Simulation summary

A Ti atom (bonded to 4 N at 2.00 to 2.12 Å and 1 O at 2.17 Å; 2.3 Å from the defect's centre; in the electrode's outer plane) at an N vacancy (in the electrode's outer plane) in a stack of amorphous HfO2 between TiN(001) electrodes was studied in PBEsol ΔSCF on r2SCAN geometries (remark: atoms' shifts narrowly missed their lab check; one small model of the interface; the stack has a lower, rebuilt form), where its ΔBE (Ti 2p, same atom, with defect minus without) equals -0.26 eV, its Ti 2p chemical shift due to initial-state effects, relative to the same atom in the defect-free system equals -0.30 eV and its final-state (screening) contribution to the Ti 2p binding energy shift relative to the same atom in the defect-free structure equals 0.04 eV.